{"compound": "SrCaAuP", "space_group": "Cm", "method": "hybrid DFT (HSE06)", "density [g/cm³]": 4.902, "mean distance to the nearest neighbour [Å]": 2.980, "lattice constant a [Å]": 14.95, "lattice constant b [Å]": 4.333, "lattice constant c [Å]": 7.535, "β of the conventional cell [°]": 99.26}
{"compound": "Sc10In3Sb3", "space_group": "P-62m", "system": "neutral Sb vacancy defect (VSb), 32-atom cell, chemical potentials of the pure elements", "method": "PET-OMAD-S (machine-learned potential)", "formation energy [eV]": 3.90}
{"compound": "Na4UO5", "space_group": "I4/m", "system": "(001) face, 9.2 Å thick", "method": "hybrid DFT (HSE06)", "calculated smallest direct gap [eV]": 3.913}
{"compound": "Pt3In2", "space_group": "P63/mmc", "method": "AM05", "remark": "doubtful", "density of states within about 0.4 eV of the Fermi level [states/eV per atom]": 0.226}
{"compound": "Sc3RuPt2", "space_group": "P-3m1", "system": "(10-10) face, 15.8 Å thick", "method": "hybrid DFT (HSE06)", "calculated band gap [eV]": 0.00}
{"compound": "Sc2ZrN3", "space_group": "P-3m1", "system": "(10-10) face, 13.8 Å thick", "method": "HSE12s", "calculated band gap [eV]": 0.00}
{"compound": "Zr2Ti3CrN6", "space_group": "Amm2", "system": "neutral N vacancy defect (VN) (site 5 of 6), 24-atom cell, chemical potentials of the pure elements", "method": "DFT (r2SCAN)", "remark": "doubtful: it includes the strain energy of another functional's geometry", "formation energy [eV]": 3.08}
{"compound": "V4AlC2P", "space_group": "P-6m2", "system": "(11-20) surface, 7.4 Å film", "method": "DFT (LDA)", "density of states within about 0.2 eV of the Fermi level [states/eV per atom]": 0.860}
{"compound": "ordered SnHf0.25Zr0.75S3", "space_group": "Pm", "method": "DFT (PBEsol)", "calculated band gap [eV]": 0.72}
{"compound": "ScAl3Ge2Se2", "space_group": "I4/mmm", "method": "SevenNet-0 (machine-learned potential)", "formation energy [eV per atom]": -0.42}
{"compound": "Ce2Si7", "space_group": "Cmmm", "system": "(110) surface, 17.1 Å film", "method": "DFT (r2SCAN)", "surface energy [J/m²]": 1.06}
{"compound": "Ru2CoCu", "space_group": "P-6m2", "system": "neutral Ru-on-Cu antisite, 36-atom cell, from the pure elements", "method": "DFT (r2SCAN)", "remark": "doubtful", "formation energy [eV]": -0.25}